Calculated properties

Within DFT (PBEsol), the band of the bend of OH bonded to Si (mixed with the Si-O stretch of OH bonded to Si; motion of the slab's own bonds; the 2nd highest in wavenumber of 3 such; one mode per cell) at the reacting site before the step O-H* + (O)2Hf(C5H5)(NMe2)* → (O)3Hf(C5H5)* + HNMe2 (earlier: HfCp(NMe2)3 binds at O-H and loses NMe2 as HNMe2, then the grafted group loses NMe2 as HNMe2 to another O-H) on amorphous SiO2 with a surface OH density of 4.1 nm⁻² (1.5 nm² cell) (remark: such values missed their lab check in r2SCAN+rVV10; one small patch, and a learned potential made the glass) is found to have a band position (harmonic approximation) of 1067 cm⁻¹.